Q: What does HSE06 on r2SCAN geometries give for an O atom (bonded to 1 In, 2 Ga and 1 Zn; 3.94 Å from the defect) at an O vacancy (charge +2; the missing O was bonded to 2 In and 1 Zn; nearest metals In at 2.2 Å, In at 2.4 Å, Zn at 2.6 Å, Zn at 3.7 Å and Zn at 3.7 Å) in amorphous InGaZnO₄ with a low mass density of 5.53 g cm⁻³ (remark: such values missed their lab check; a learned potential made the glass)?
A: The C_Q (e²qQ/h) of ¹⁷O is 4.18 MHz.